Computed values

We ran PET-OMat-S (machine-learned potential) on the Ag2ZnIn(100) surface (space group I4/mmm) (4.1 Å thick film) and found that its surface energy σ is 0.59 J/m2.
We ran GGA-PBEsol on V2Rh9Al (space group P4/mmm) and found that its DOS within ~0.4 eV of E_F is 0.815 states/eV per atom.
When the Mg2Ti4CN(11-20) surface (space group P-3m1) (7.6 Å thick film) is calculated with PET-MAD-S 1.6 (machine-learned potential), the surface energy σ is 2.15 J/m2.
When a Bi substitutional on Ta in a sheet of Hf2TaSSe5 (1/5 substitution) is calculated with r²SCAN, the a-axis lattice constant is 3.709 Å, the b is 19.36 Å, the vertical height h between the lowest and highest atoms is 3.304 Å, the average of the 6 shortest interatomic distances from the doping site is 2.862 Å and the relative variation of the area per atom is 3.277 %.